First-principles data

r2SCAN+rVV10 predicts that rhombohedral Zr2CCl in R-3m has a density of 5.83 g/cm³, an energy above competing phases of 169 meV/atom, a cohesive energy of 6.48 eV/atom and a states at Fermi level of 0.59 per eV per atom.

DFT (r2SCAN) predicts that HfZr2WC4 in R-3m has a shear modulus of 197 GPa and a Young's modulus of 476 GPa.

DFT (r2SCAN) gives HfB12 in Fm-3m a bulk modulus of 242 GPa.

DFT (r2SCAN) gives orthorhombic Nd3Ni4As4 in Immm (remark: 4f moments left out) a magnetic moment of 0.0 μB per atom.

r2SCAN+rVV10 gives Al13AsP10S3 in P3 a volume of 21 Å³ per atom.

r2SCAN+rVV10 predicts that orthorhombic Ta3Ir4Al2Sb3 in Fmm2 has a magnetic moment of 0.0 μB per atom.

DFT (r2SCAN) gives Tm2InSi2 in P4/mbm a shear modulus of 55 GPa and a Young's modulus of 135 GPa.

DFT (r2SCAN) predicts that orthorhombic HfFeCo (013) in Imma has a work function of 4.0 eV.

r2SCANh gives PdIn14Ge6S28 in P-1 a calculated least direct gap of 1.72 eV, a density of 4.49 g/cm³ and an energy above competing phases of 104 meV/atom.

hybrid DFT (HSE06) gives triclinic Li5Ba6Cu5CdGe4Si2S24 in P1 a calculated least direct gap of 2.79 eV.

DFT (r2SCAN) predicts that the (1-10) surface of PbLa7GaAl7O24 in P1 has a surface energy of 1.5 J/m².

DFT (r2SCAN) predicts that Au8Ge5P11 in P1 has a magnetic moment of 0.0 μB per atom.

hybrid DFT (HSE06) gives orthorhombic ordered Ga0.5Al0.5N in Pna21 a volume of 11 Å³ per atom.

r2SCAN+rVV10 predicts that tetragonal MgMo2O6 in P42/mnm has a bulk modulus of 190 GPa.

DFT (LDA) predicts that tetragonal Ir6BeGa4Al (113) in P4mm has a surface energy of 2.0 J/m².

DFT (r2SCAN) gives V2W2O11 in Pbam a volume of 14 Å³ per atom.